F on O's site in amorphous In-Ga-Zn oxide (In:Ga:Zn = 3:1:1), Fermi level at the conduction band minimum, against ½F2 and ½O2
functional: HSE06 (relaxed in HSE06)
remark: a learned potential made the glass; not checked against measurements; some sites trap no further electrons
standard deviation over sites of the formation energy (charge +1): 0.36 eV

an O vacancy holding two H in amorphous Ga2O3, Fermi level at the conduction band minimum, against ½O2 and ½H2
functional: r²SCAN
remark: a learned potential made the glass; not checked against measurements
standard deviation over sites of the formation energy (charge +2): 0.22 eV
standard deviation over sites of the formation energy (charge 0): 0.25 eV

a-In-Zn-O (In:Zn = 1:5) containing an O_i defect, E_F = E_CBM, μ = ½E(O2)
functional: HSE06 (relaxed in HSE06)
remark: a learned potential made the glass; not checked against measurements, and a related check on crystals missed
standard deviation over sites of the formation energy (charge 0): 0.21 eV
standard deviation over sites of the formation energy (charge -1): 0.35 eV
standard deviation over sites of the formation energy (charge -2): 0.47 eV

chlorine substituting for oxygen in amorphous InGaZnO4 generated with a cooling rate of 3 K/ps, Fermi level at the CB minimum, reservoirs ½Cl2 and ½O2
functional: HSE06 (relaxed in HSE06)
remark: a learned potential made the glass; not checked against measurements; some of its traps are shallow in r2SCAN, and may ionise in a larger cell
standard deviation over sites of the formation energy (charge -1): 0.65 eV

missing oxygen atom in amorphous In-Ga-Zn oxide with In, Ga and Zn in the atomic ratio 4:2:3, E_F = E_CBM, μ = ½E(O2)
functional: HSE06 (relaxed in HSE06)
remark: a learned potential made the glass; not checked against measurements
standard deviation over sites of the formation energy (charge +2): 0.74 eV

substitutional hydrogen on an oxygen site, H_O, in amorphous indium tin zinc oxide (In:Sn:Zn = 3:1:2), Fermi level at the CB minimum, reservoirs ½O2 and ½H2
functional: DD-PBE0
remark: a learned potential made the glass; not checked against measurements
standard deviation over sites of the formation energy (charge +1): 0.32 eV

one H sitting in an O vacancy of amorphous Ga-Zn oxide having Ga:Zn = 2:1, Fermi level at the CB minimum, reservoirs ½O2 and ½H2
functional: r²SCAN
remark: a learned potential made the glass; not checked against measurements
standard deviation over sites of the formation energy (charge +1): 0.43 eV

N_O defect in a-In-Ga-Zn-O with a cation ratio of In:Ga:Zn = 3:1:2, Fermi level at the CB minimum, reservoirs ½N2 and ½O2
functional: HSE06 (relaxed in HSE06)
remark: a learned potential made the glass; not checked against measurements, and a related check on crystals missed
standard deviation over sites of the formation energy (charge +1): 0.47 eV
standard deviation over sites of the formation energy (charge 0): 0.12 eV
standard deviation over sites of the formation energy (charge -1): 0.47 eV